formula & symmetry & functional & remark & result \\
\hline
AgHgAsO4 & Fdd2, #43 & r²SCAN+rVV10 & - & shear modulus 13 GPa; Young's modulus (Y) 37 GPa \\
NiPd2Sn4 & R-3m, #166 & r2SCAN & - & K0 106 GPa \\
Sr3FeMoO7 & I4mm, #107 & r²SCAN+U & - & magnetic moment 0.0 μB per atom \\
Gd4O4Se3 & Amm2, #38 & HSE06 & without scattering by spins & lattice contribution to the a-axis thermal conductivity at room temperature (HSE06 + BTE) 5.18 W/mK; BTE-calculated LTC along the b axis at room temperature using HSE06 6.10 W/mK; lattice thermal conductivity along the c axis at room temperature (BTE, HSE06) 2.09 W/mK; directionally averaged lattice thermal conductivity κL of the isotopically pure crystal at room temperature from the HSE06 phonon BTE 4.52 W/mK; κph at room temperature along the most thermally conductive direction, from the BTE at the HSE06 level 6.10 W/mK \\
BaBi2O(BO3)2 & P63/m, #176 & Meep, on r²SCAN+rVV10 with the gap of HSE06 & - & flat-lens zone efficiency η under 532 nm illumination 37.7 % \\
ZnNiFe4O8 & F-43m & HSE06, on the structure from r²SCAN+U, of the electrons alone, at long wavelengths & - & linear birefringence 0.015; RI 2.207 \\
(331) FeIr7 surface & Fm-3m, #225 & r2SCAN & - & γ_surf 2.8 J/m² \\
K2Mg5Sn3 & I4/mmm & r2SCAN & - & shear modulus 11 GPa; Young's modulus (Y) 29 GPa \\
Y2Cu2Sn & P4/mbm, #127 & r2SCAN & - & shear modulus 37 GPa; Young's modulus (Y) 96 GPa \\
(110) Ba4Bi3O10 surface & I4/mmm, #139 & r2SCAN & - & E_vac − EF 4.5 eV \\
RbLiMnTe2 & I-4m2 & r²SCAN+rVV10 & - & K0 23 GPa \\
Ba(IO3)2 & C2/c, #15 & r²SCANh & - & magnetic moment 0.0 μB per atom \\
IrP3O9 & P-1 & HSE06 & - & theoretical bandgap energy 4.3 eV \\
Mg2HgZn2Se5 & Cmc21 & HSE06 & - & theoretical bandgap energy 2.2 eV \\
Sr5Zn6 & Cmmm, #65 & r2SCAN & - & theoretical bandgap energy 0.0 eV \\
(21-30) Ba2PdSn6 surface & P-3m1, #164 & r2SCAN & - & E_vac − EF 3.3 eV \\